Calculated properties

supported Cu_4 cluster on bare TiN(100), before reaction with the surface; PBEsol (remark: the same calculation in r2SCAN+rVV10 missed its lab check); energy of the heaped or upright form less the flat-lying form: -0.12 eV
supported W_3 cluster on a single layer of WS2, before reaction with the surface; rev-vdW-DF2 (remark: the same calculation in r2SCAN+rVV10 missed its lab check; rests on an intact structure that is metastable against reacting with the surface; the flat form isn't level); energy of the heaped or upright form less the flat-lying form: -0.02 eV
adsorbed Cu4 cluster on the basal plane of monolayer 1T-SnS2, before reaction with the surface; rev-vdW-DF2 (remark: the same calculation in r2SCAN+rVV10 missed its lab check; rests on an intact structure that is metastable against reacting with the surface; the flat form isn't level); energy of the heaped or upright form less the flat-lying form: 0.02 eV
Rh_6 adsorbed on pristine β-Si3N4(0001), before reaction with the surface; PBEsol (remark: the same calculation in r2SCAN+rVV10 missed its lab check; a larger cell may hold a lower, longer shape; rests on an intact structure that is metastable against reacting with the surface; the surface is metastable, as it has a lower form); energy of the heaped or upright form less the flat-lying form: 0.90 eV
supported Cu_6 cluster on a single layer of MoTe2, before reaction with the surface; rev-vdW-DF2 (remark: the same calculation in r2SCAN+rVV10 missed its lab check); energy of the heaped or upright form less the flat-lying form: -0.10 eV
a 3-atom Ir cluster on Ir(111), unreacted with the surface; PBEsol (remark: the same calculation in r2SCAN+rVV10 missed its lab check); energy of the heaped or upright form less the flat-lying form: 1.48 eV
cluster of 3 Ru atoms on a 1L h-BN sheet, before reaction with the surface; PBEsol (remark: the same calculation in r2SCAN+rVV10 missed its lab check); energy of the heaped or upright form less the flat-lying form: -0.77 eV
supported Au_6 cluster on bare GaN(10-10), before reaction with the surface; r2SCAN+rVV10 (remark: this method missed its lab check; a larger cell may hold a lower, longer shape); energy of the heaped or upright form less the flat-lying form: -0.11 eV
2-atom copper cluster on the (111) surface of silicon, each top Si atom capped by one H, before reaction with the surface; HSE06+D3(BJ)//r2SCAN+rVV10 (remark: the same calculation in r2SCAN+rVV10 missed its lab check; rests on an intact structure that is metastable against reacting with the surface); energy of the heaped or upright form less the flat-lying form: 0.21 eV
Cu_4 supported on non-terminated Ge(100) with a p(2×2) buckled-dimer structure, before reaction with the surface; PBEsol (remark: the same calculation in r2SCAN+rVV10 missed its lab check; may include a change of the surface itself; an atom lies within the surface); energy of the heaped or upright form less the flat-lying form: -0.05 eV
a 5-atom Pt cluster on bare wurtzite ZnO(10-10), unreacted with the surface; rev-vdW-DF2 (remark: the same calculation in r2SCAN+rVV10 missed its lab check; the flat form isn't level); energy of the heaped or upright form less the flat-lying form: -0.08 eV
W_4 cluster on α-cristobalite SiO2(101) with 4.9 Si-CH3 groups per nm², before reaction with the surface; PBEsol (remark: the same calculation in r2SCAN+rVV10 missed its lab check; a lower flat form between the capping groups may have been missed; the flat form isn't level); energy of the heaped or upright form less the flat-lying form: -0.75 eV
supported Cu_2 cluster on a single layer of MoS2, before reaction with the surface; HSE06+D3(BJ)//r2SCAN+rVV10 (remark: the same calculation in r2SCAN+rVV10 missed its lab check); energy of the heaped or upright form less the flat-lying form: 0.07 eV
In4 cluster adsorbed on the bare theta-TaN(0001) surface with Ta termination, before reaction with the surface; RPBE (remark: the same calculation in r2SCAN+rVV10 missed its lab check; a larger cell may hold a lower, longer shape); energy of the heaped or upright form less the flat-lying form: 1.10 eV
a 3-atom Zn cluster on bare AlN(10-10), unreacted with the surface; PBEsol (remark: the same calculation in r2SCAN+rVV10 missed its lab check; the flat form isn't level); energy of the heaped or upright form less the flat-lying form: 0.29 eV
a 6-atom Zn cluster on W(110), unreacted with the surface; r2SCAN+rVV10 (remark: this method missed its lab check; a larger cell may hold a lower, longer shape); energy of the heaped or upright form less the flat-lying form: 1.20 eV
Au_5 cluster adsorbed on Pt(111), before reaction with the surface; r2SCAN+rVV10 (remark: this method missed its lab check; a larger cell may hold a lower, longer shape; the program warned about an electronic state); energy of the heaped or upright form less the flat-lying form: 0.47 eV
4-atom W nanocluster on the hydroxylated α-Al2O3(0001) surface carrying 15.3 bridging OH per nm², before reaction with the surface; r2SCAN+rVV10 (remark: this method missed its lab check; may include a change of the surface itself; rests on an intact structure that is metastable against reacting with the surface; the flat form isn't level); energy of the heaped or upright form less the flat-lying form: -0.92 eV
supported Ir_4 cluster on bare IrO2(110), before reaction with the surface; PBEsol (remark: the same calculation in r2SCAN+rVV10 missed its lab check; may include a change of the surface itself; the thin slab distorts); energy of the heaped or upright form less the flat-lying form: 0.71 eV
a 4-atom Ta cluster on monolayer WSe2, unreacted with the surface; r2SCAN+rVV10 (remark: this method missed its lab check); energy of the heaped or upright form less the flat-lying form: -0.95 eV
Ir_6 cluster adsorbed on Cu(100), before reaction with the surface; r2SCAN+rVV10 (remark: this method missed its lab check; a larger cell may hold a lower, longer shape); energy of the heaped or upright form less the flat-lying form: 1.70 eV
a 3-atom W cluster on bare α-MoO3(010), unreacted with the surface; r2SCAN+rVV10 (remark: this method missed its lab check; an atom lies within the surface; may include a change of the surface itself; rests on an intact structure that is metastable against reacting with the surface; the flat form isn't level); energy of the heaped or upright form less the flat-lying form: -0.37 eV
a 3-atom Ag cluster on bare GaAs(110), unreacted with the surface; r2SCAN+rVV10 (remark: this method missed its lab check; the program warned about an electronic state); energy of the heaped or upright form less the flat-lying form: 1.20 eV
supported Pt_5 cluster on bare TaC(100), before reaction with the surface; PBEsol (remark: the same calculation in r2SCAN+rVV10 missed its lab check; a larger cell may hold a lower, longer shape); energy of the heaped or upright form less the flat-lying form: -0.20 eV